{"compound": "rhombohedral SrMn2GaAs3", "space_group": "No. 160", "method": "r²SCAN", "formation energy per atom [eV atom⁻¹]": -0.66}
{"compound": "cubic Zn4SiAs4", "space_group": "No. 215", "method": "HSE", "formation energy per atom [eV atom⁻¹]": -0.06}
{"compound": "K5Na2LiSi8", "space_group": "Pbca", "method": "r²SCAN", "formation energy per atom [eV atom⁻¹]": -0.14}
{"compound": "tetragonal Gd2BiO2", "space_group": "No. 139", "method": "r²SCAN", "formation energy per atom [eV atom⁻¹]": -2.87}
{"compound": "Mg2Fe3Si3N8", "space_group": "P-4", "method": "r²SCAN", "formation energy per atom [eV atom⁻¹]": -0.84}
{"compound": "orthorhombic ScRe2B4", "space_group": "No. 71", "method": "r²SCAN", "formation energy per atom [eV atom⁻¹]": -0.53}
{"compound": "cubic K2AgGaH6", "space_group": "No. 225", "method": "r2SCAN+rVV10", "formation energy per atom [eV atom⁻¹]": -0.11}
{"compound": "tetragonal Ag3SeS2", "space_group": "No. 119", "method": "r²SCAN", "formation energy per atom [eV atom⁻¹]": 0.11}
{"compound": "rhombohedral Li3PbBi3Te7", "space_group": "No. 146", "method": "r²SCAN", "formation energy per atom [eV atom⁻¹]": -0.58}
{"compound": "hexagonal MoRe4N3", "space_group": "No. 194", "method": "r²SCAN", "formation energy per atom [eV atom⁻¹]": -0.18}
{"compound": "cubic AlTi7N8", "space_group": "No. 225", "method": "r²SCAN", "formation energy per atom [eV atom⁻¹]": -1.83}
{"compound": "4H-SiC", "space_group": "P63mc", "method": "HSE", "formation energy per atom [eV atom⁻¹]": -0.28, "measured": "formation enthalpy = -66.6 kJ/mol (4H)"}